Simulation summary

r²SCAN+SOC predicts that a (110)-oriented Au1 Mg1 Pd1 Y1 surface (F-43m, No. 216) (9.6 Å film) (remark: doubtful: it includes the strain energy of another functional's geometry) has a specific surface energy of 1.05 J/m².

optB86b-vdW gives Sb2 Ti6 V1 (P-62m, No. 189) a N(E) within ~0.4 eV of EF of 1.066 states/eV per atom.

PET-OMAD-S (machine-learned potential) gives the (11-20) surface of Ta2N (P-31m) (7.9 Å film) a specific surface energy of 3.14 J/m².

SevenNet-l3i5 (machine-learned potential) predicts that Al1 In2 N2 P1 (C2, No. 5) has a V/N of 17.0 Å³ per atom.